Simulation summary

Crystal & Space group & Method & Result \\
\hline
NiGe$_2$P$_3$ & Imm2 & r2SCAN & field gradient Vzz (Ni) 4.64 ×10²¹ V/m²; field gradient's asymmetry (Ni) 0.94; quadrupole coupling size (Ni) 18.2 MHz; highest NQR line (Ni) 10.3 MHz; field gradient Vzz (Ge) -2.72 ×10²¹ V/m²; field gradient's asymmetry (Ge) 0.19 \\
Rb2SnI2Br4 & I4/m & r2SCAN + SOC & valence spin splitting 0.00 meV; valence spin splitting coefficient α 0.00 eV Å; conduction spin splitting 0.00 meV; conduction spin splitting coefficient α 0.00 eV Å \\
CaLaPt2Zn4 & Amm2 & r2SCAN & nearest neighbours (Pt–Zn) 2.61 Å; nearest neighbours (La–Pt) 2.85 Å; nearest neighbours (Ca–Pt) 2.86 Å \\
Rb$_3$YCl$_6$ & C2/c & r2SCAN+rVV10 & nearest neighbours (Y–Cl) 2.60 Å; nearest neighbours (Rb–Cl) 3.18 Å \\